{"formula": "tetragonal BaAlSiF", "sg": "P4/nmm", "xc": "HSE", "computed electronic band gap [eV]": 0.00}
{"formula": "tetragonal ordered PbCd₀.₅Hg₀.₅Se₂", "sg": "I-42m", "xc": "LDA", "remark": "doubtful: the cell is unstable against strain in DFT", "C11 [GPa]": 49.36, "C12 [GPa]": 44.31, "C13 [GPa]": 45.45, "C33 [GPa]": 58.14, "C44 [GPa]": -35.86}
{"formula": "monoclinic MgIn₂Se₂Te₂", "sg": "C2", "case": "-1.2% (001) biaxial strain", "xc": "r²SCAN", "electron band mass [m₀]": 0.19}
{"formula": "monoclinic BiBr₃", "sg": "P2₁/c", "case": "-0.5% uniaxial strain parallel to [010]", "xc": "PBE0@PBE", "computed minimum direct energy gap [eV]": 4.129}